Simulation summary

Within optB88-vdW//r2SCAN+rVV10, the reaction HfCl4 → HfCl3* + Cl* at a full inhibitor layer of tris(dimethylamino)(methyl)silane (bound by SiMe(NMe2)3 → SiC5H15N2* + C2H6N*; 1.3 per nm²), less one molecule per cell, on clean tungsten (110) surface (1.48 nm² surface unit cell) (remark: not checked against measurements) is found to have a transition-state energy (relative to the separated reactants) of -2.54 eV, an activation barrier (from the adsorbed state) of 0.40 eV, a shift of the transition-state energy by the inhibitor (inhibited less uninhibited surface, each at its best site) of -0.09 eV and a reaction energy (from the separated reactants to the adsorbed products) of -2.56 eV. ZnMe2 adsorbed on bare Si(100), with buckled dimers (p(2×2)) (coverage 0.85 per nm², reacted: split into ZnCH3 (on Si) and CH3 (on Si), 1 Zn-C bond opened) was studied in r2SCAN+rVV10, where its nonlocal dispersion term of the adsorption energy equals -0.20 eV. Tricarbonyl(trimethylenemethane)ruthenium adsorbed on a full inhibitor layer of butanethiol (bound by BuSH → C4H9S* + ½ H2; 6.1 per nm²) on clean copper (111) surface (1.48 nm² surface unit cell) was studied in r2SCAN+rVV10, where its shortest distance from the molecule's O to an inhibitor's H equals 2.73 Å, its height of the precursor's Ru above the undisturbed layer's top heavy atom equals 4.0 Å and its net Bader charge of the adsorbed molecule equals -0.02 e. Interstitial Zr in baddeleyite (zirconia) (charge +1, spin 1/2, about C1 symmetry, nucleus: Zr with 7 O at 2.05 to 2.28 Å, 5.32 Å from the atom with the most spin) was studied in r2SCAN on HSE06 geometries (remark: hardly checked against measurements for such a metal; much of the isotropic part may be the PAW potential's error; the isotropic part is numerically unsure by about 3 MHz; the orbital term is left out, and may be large; the isotropic part lacks core polarization; in a test radical the isotropic part was over 25% off the all-electron value), where its isotropic ⁹¹Zr hyperfine coupling a equals -5.83 MHz. Within r2SCAN+rVV10//rev-vdW-DF2, Ru(C$_2$H$_4$)F$_4$ adsorbed on the Ru(0001) surface (remark: the same calculation in rev-vdW-DF2 missed its lab check; some starts fell apart, so it may be short-lived) is found to have a formation energy (against Ru(s), CH4(g), HF(g) and H2(g)) of 0.48 eV. Within HSE06-D3//r2SCAN+rVV10, HfCp(NMe2)3 adsorbed on β-Si3N4(0001) with 6.0 OH and 6.0 NH per nm² (coverage 0.67 per nm², reacted: HfC11H24N3 (with H from the surface, on O)) (remark: not checked against measurements; the surface is metastable, as it has a lower form; other products may be lower) is found to have a reactive adsorption energy from the gas (negative if exothermic) of -1.45 eV. gaseous LaCl3(OH2) (name: aquatrichlorolanthanum) was studied in ωB97X-D3(BJ), where its zero-point energy equals 0.743 eV, its lowest harmonic wavenumber equals 19 cm-1 and its highest harmonic wavenumber equals 3890 cm-1. Within ωB97M-V//ωB97X-D3(BJ), the gas-phase dissociative electron attachment e⁻ + W(vinyl)Cl5 → W(vinyl)Cl4⁻ + Cl (remark: not checked against measurements; far from the other functionals) is found to have a thermochemical threshold energy at 0 K of -1.46 eV. Within r2SCAN+rVV10//rev-vdW-DF2, SiH$_2$/IrSi(011), Si-terminated, axes b < a < c (remark: the same calculation in rev-vdW-DF2 missed its lab check; some starts fell apart, so it may be short-lived) is found to have a formation energy (against SiH4(g) and H2(g)) of -1.54 eV. A Ga atom (neighbours O at 1.83, 1.87, 1.88 and 1.91 Å; nearest metal Zn at 2.98 Å; 4.57 Å from the defect) at an O vacancy (charge +1; the missing O was bonded to 2 Ga and 2 Zn; nearest metals Ga at 1.8 Å, Zn at 2.0 Å, Zn at 2.3 Å, Ga at 2.4 Å and Ga at 3.6 Å) in amorphous InGaZnO4 (cooled at 3 K/ps) was studied in HSE06 on r2SCAN geometries (remark: not checked against measurements; a learned potential made the glass; this method's Ga and In couplings were 30 to 70% too small in two measured radicals; the isotropic part lacks core polarization; this form is never the stable one in HSE06), where its isotropic ⁶⁹Ga hyperfine coupling equals 56.7 MHz, its principal ⁶⁹Ga hyperfine value (smallest in size) equals 54.4 MHz, its principal ⁶⁹Ga hyperfine value (middle in size) equals 54.6 MHz and its principal ⁶⁹Ga hyperfine value (largest in size) equals 61.2 MHz. Within HSE06-D3(BJ)//r2SCAN+rVV10, the reaction O-H* + O-MoO2Cl* → (O)2MoO2* + HCl (later ligand exchange; following O-H* + MoO2Cl2 → O-MoO2Cl* + HCl; the grafted Mo is bonded to two O of the surface) on monoclinic HfO$_2$($\bar{1}$11) ALD starting surface with 2.3 terminal hydroxyls and 2.3 bridging hydroxyls (OH) per nm² (surface cell area 1.31 nm²) (remark: not checked against measurements) is found to have a reaction energy (to the separated products) of 1.76 eV, a reaction energy (to the separated products, at the best site found) of 1.63 eV and a reaction energy (to the adsorbed products, before desorption) of 2.91 eV. a polar o-phase (Pca21) Hf$_{0.5}$Zr$_{0.5}$O$_2$ (101) film with 8 layers of metal ions and vacuum on both sides (5 H$_2$O adsorbed for every 37 Å² of each face, alternately stacked Hf and Zr planes, polar direction parallel to c) was studied in r2SCAN+rVV10 (remark: not checked against measurements), where its mean Bader charge of H2O bound to no cations (at the polarization's negative face) equals 0.00 e, its mean bond length of H2O bound to 1 cation (at the polarization's negative face) equals 2.22 Å and its mean Bader charge of H2O bound to 1 cation (at the polarization's negative face) equals -0.01 e. Within a collision-limit estimate on CCSD(T)//PBE0-D3(BJ), the gas-phase reaction LaCl3(CO) → LaCl3 + CO (remark: not checked against measurements) is found to have a log10 of an upper bound on the high-pressure rate constant in s⁻¹ (200 °C) of 12.0 and a log10 of an upper bound on the high-pressure rate constant in s⁻¹ (300 °C) of 12.9. The reaction Cl* + H* → HCl(g) (recombinative desorption) at two neighbouring top atoms (Si-Cl and Ge-H) on otherwise hydrogen-terminated Si(111) surface (surface cell area 1.15 nm²) was studied in HSE06-D3(BJ)//r2SCAN+rVV10 (remark: not checked against measurements; a state with two lone dangling bonds may have a lower, spin-polarized form), where its reaction energy (to the separated products) equals 2.92 eV, its reaction energy (to the adsorbed products, before desorption) equals 2.65 eV and its desorption energy of the gaseous product equals 0.28 eV. NbF$_5$ on α-cristobalite SiO$_2$(101) with 4.9 single silanols per nm² (non-dissociative adsorption, θ = 0.61 nm⁻²) was studied in HSE06-D3//r2SCAN+rVV10 (remark: the same calculation in r2SCAN+rVV10 missed its lab check; counts from the monomer, though the vapour can be largely dimers), where its adsorption energy (negative if bound) equals -1.18 eV. the gas-phase dissociation AlMe3(SMe2) → AlMe3 + Me2S was studied in ωB97M-V//ωB97X-D3(BJ) (remark: not checked against measurements), where its bond dissociation energy at 0 K equals 0.71 eV. Within r2SCAN, an O atom (bonded to 2 In and 1 Zn; 2.74 Å from the defect) at an O vacancy holding two H (charge 0; as two H on metals; the missing O was bonded to 4 In; nearest metals In at 2.1 Å, In at 2.1 Å, In at 2.3 Å, In at 2.5 Å and In at 3.5 Å) in amorphous oxide of In and Zn in the atomic ratio 1:1 (remark: not checked against measurements; a learned potential made the glass; includes a lasting rearrangement of the glass; with the core hole its sign may differ) is found to have an initial-state O 1s binding-energy shift (relative to its element's mean in the defect-free film) of -0.23 eV and an initial-state O 1s binding-energy shift (relative to the same atom without the defect) of 0.13 eV. Within r2SCAN+rVV10, the reaction SiH3* → SiH2* + H* (further dissociation; following SiH4 → SiH3* + H*; the grafted Si is bonded to three Mo of the surface) on bare Mo(110) (1.12 nm² cell) is found to have a zero-point correction to the reaction energy of -0.01 eV. the electron-induced dipolar dissociation of gaseous CClI into I⁻ and CCl⁺ was studied in r2SCAN-D4//ωB97X-D3(BJ) (remark: not checked against measurements), where its thermochemical threshold energy at 0 K equals 8.12 eV. Within transition-state theory on HSE06-D3(BJ)//r2SCAN+rVV10, the reaction O-H* + Hf(OtBu)4 → O-Hf(OtBu)3* + tBuOH (Hf(OtBu)4 = tetrakis(tert-butoxo)hafnium) on amorphous Al2O3 with 7.2 OH per nm² (2.22 nm² cell, gas at 10 Pa) (remark: r2SCAN+rVV10 missed its lab check on sticking probabilities; an approximate top, which may be no true saddle; includes a surface proton's move; one patch of a glass that a learned potential made; other bonds change too; the slab has a lower form) is found to have a log10 of the net rate per site in s⁻¹, ignoring competing reactions (150 °C) of 4.1, a log10 of the net rate per site in s⁻¹, ignoring competing reactions (250 °C) of 4.0, a log10 of the net rate per site in s⁻¹, ignoring competing reactions (350 °C) of 4.0 and a log10 of the net rate per site in s⁻¹, ignoring competing reactions (450 °C) of 3.7. F interstitial at the coincidence-site-lattice interface between B20 CoSi(001) and N-terminated TiN(111) (1.15 nm² of interface per solute atom, surface cell ratio 6:15, relative rotation 0°, residual TiN strain 1.5% / -2.4%) was studied in PBEsol (remark: the same calculation in r2SCAN missed its lab check; an idealized interface, with no sites tried inside the TiN; the interface was relaxed in a higher electronic state), where its Rice-Wang change in the work of separation per solute atom (negative if embrittling) (solute on the CoSi fracture surface) equals -3.13 eV. Cu on Ru's site in amorphous Ru70Ta30 (mean over sites) was studied in RPBE on r2SCAN geometries (remark: the same calculation in r2SCAN missed its lab check; a learned potential made the glass; sites were chosen for an easy hop of the host's atom), where its activation energy of the vacancy hop relative to Ru's own (barrier difference less binding) equals -0.26 eV. HfCl4 adsorbed on clean iridium (111) surface (1.02 nm² surface unit cell) was studied in RPBE//r2SCAN+rVV10 (remark: not checked against measurements), where its molecular adsorption energy (negative if bound) equals 0.09 eV. Cl on O's site in MgO (Fm-3m) (in its lowest form at each charge) was studied in HSE06 (remark: not checked against measurements), where its relaxation volume (charge +1, Fermi level at the valence band top) equals 13.9 Å³, its relaxation volume (charge +1, Fermi level at the conduction band bottom) equals 24.2 Å³, its slope of the formation energy with tensile biaxial strain in the (001) plane (charge +1, Fermi level at the valence band top) equals -197 meV/% and its slope of the formation energy with tensile strain under uniaxial stress along [110] (charge +1, Fermi level at the valence band top) equals -94 meV/%.